compound, case, theory, remark, result
"NH2/NH-terminated β-Si3N4(0001) (6.0 NH2 nm⁻², 6.0 NH nm⁻²)", "band of the antisymmetric C-H stretch of CH3 bonded to N (the highest in wavenumber of 3 such; one mode per cell) at the reacting site after the step N-H* + HfCp(NMe2)3 → N-Hf(C5H5)(NMe2)2* + HNMe2, simulation cell of 1.5 nm²", GGA-PBEsol, such values missed their lab check in r2SCAN+rVV10; the product may have lower forms, wave number (harmonic) 3027 cm^-1
bare silicon (001) surface with a 2×1 reconstruction, "gain peak (mostly the symmetric Si-H stretch of SiH2 bonded to C and Ge) in the infrared difference spectrum (after less before, reacting groups only, field normal to the surface, 20 cm-1 line width) of the step SiH3CH3(g) → SiH2CH3* + H* (at neighbouring atoms of two dimers in one row (bare Ge and bare Ge)), simulation cell of 2.4 nm²", r2SCAN+rVV10, the product may have lower forms, wave number (harmonic) 2202 cm^-1
α-cristobalite SiO2(101) surface with 4.9 single silanol groups per nm², "band of the bend of OH bonded to Si (mixed with the Si-O stretch of OH bonded to Si; the lower in wavenumber of 2 such; 4 modes per cell) at the reacting site before the step O-H* + SiMe3Cl → O-SiMe2Cl* + CH4, simulation cell of 1.6 nm²", r2SCAN+rVV10, such values missed their lab check in r2SCAN+rVV10, intensity-weighted average harmonic wavenumber 916 cm^-1; harmonic frequency of the deuterated isotopologue (D replacing H) 787 cm^-1
adsorbate-free α-Al2O3(0001), "band of the symmetric Si-C stretch of CH3 bonded to Si (mixed with the motion of the slab's own bonds; one mode per cell) at the reacting site after the step SiMe3(NMe2) → SiMe3* + NMe2*, simulation cell of 1.4 nm²", GGA-PBEsol, such values missed their lab check in r2SCAN+rVV10; the product may have lower forms, wave number (harmonic) 643 cm^-1
m-HfO2, "N_i–Si_Hf, charge +2, C1 symmetry, local vibrational mode: the 4th highest of 4, mainly a stretch of O-Si", r²SCAN, "its lab check passed, but had no case like this; may lie within the host's longitudinal optical band", wave number within the harmonic approximation 829 cm^-1
hydroxylated cubic bixbyite In2O3(111) at a bridging OH coverage of 3.4 per nm², "band of the bend of OH bonded to three In (the lower in wavenumber of 2 such; one mode per cell) at the reacting site before the step O-H* + MoO2Cl2 → O-MoO2Cl* + HCl, simulation cell of 1.8 nm²", rev-vdW-DF2, such values missed their lab check in r2SCAN+rVV10, wave number (harmonic) 573 cm^-1